- NiPt3Si8 (space group Pm-3m), +2.4% biaxial strain in the (110) plane: WC (remark: doubtful) n at 589 nm 3.546, optical extinction coefficient at a wavelength of 589 nm 2.132
- antiperovskite Sr$_{3}$GeO (space group Pnma), uniaxially strained by -2.4% along [010]: evGW0@r2SCAN (remark: doubtful: the k-mesh, or the interpolation on it, may be too coarse) theoretical smallest direct gap 0.714 eV
- CaMgSc$_{8}$Cd$_{2}$Zn$_{4}$ (space group P2/m): MACE-MPA-0 (machine-learned potential) min. optical phonon freq. at Γ (imag. as negative) 33.73 cm^-1
- Ba2Mg4CoPt (space group Pm): HSE (remark: doubtful: it includes the strain energy of another functional's geometry) heat of formation -0.32 eV per atom
- Ti6CrCo5 (space group Cmmm): r²SCAN K$_{0}$ 161 GPa
- cadmium phosphide CdP$_{2}$ (space group Pna2$_{1}$), ε$_{biax}$ = +2% in the (100) plane: MVS conduction-band effective mass 0.54 m0
- Bi2Ge3O9 (space group P63/m), -1.2% biaxial strain in the (11-20) plane: HSE06+D3(BJ) theoretical smallest direct gap 4.454 eV
- HgIrF6 (space group R-3): DFT-LDA (remark: doubtful: it includes the strain energy of another functional's geometry) heat of formation -1.73 eV per atom